Cs1 O6 Sb1 Ti2 (No. 146) by Meep, on r²SCAN with the gap of HSE06 -> extinction ratio of the wire grid at 193 nm 42.4 dB, pass-axis transmittance of the wire grid at 193 nm 26 %
Al1 Cl5 Te2 Y2 (No. 12) by Meep, on r²SCAN with the gap of HSE06 -> extinction ratio of the wire grid at 193 nm 37.4 dB, pass-axis transmittance of the wire grid at 193 nm 26 %
Al1 Li3 N4 Y2 (No. 164) by Meep, on r²SCAN with the gap of HSE06 -> extinction ratio of the wire grid at 193 nm 35.5 dB, pass-axis transmittance of the wire grid at 193 nm 28 %
Au1 La3 O10 Pb1 Pd3 (No. 6) by Meep, on r²SCAN with the gap of HSE06 -> extinction ratio of the wire grid at 193 nm 38.1 dB, pass-axis transmittance of the wire grid at 193 nm 26 %
Ba4 Ca1 Nb2 O12 Ti1 (No. 227) by Meep, on r²SCAN with the gap of HSE06 -> extinction ratio of the wire grid at 193 nm 46.8 dB, pass-axis transmittance of the wire grid at 193 nm 28 %
Ag7 Br7 Cl2 O2 Y2 (No. 139) by Meep, on r²SCAN with the gap of HSE06 -> extinction ratio of the wire grid at 193 nm 34.9 dB, pass-axis transmittance of the wire grid at 193 nm 29 %
Ba4La4AlTi7O21N3 (P1), gap: HSE06, wavelength: 193, period: 100, width: 27, height: 150 by Meep, on r²SCAN with the gap of HSE06 -> extinction ratio of the wire grid at 193 nm 39.3 dB, pass-axis transmittance of the wire grid at 193 nm 36 %
Ba3 Cl1 Ga1 S4 (No. 62), gap: HSE06, wavelength: 193, period: 100, width: 30, height: 150 by an index that was given by hand (remark: a lower bound, with an index that was given by hand) -> extinction ratio of the wire grid at 193 nm 64.4 dB